Computed values

Calculations on B4P2NSb in P-4m2 with PET-OMat-S (machine-learned potential) yield a mean atomic volume of 12 Å3/atom.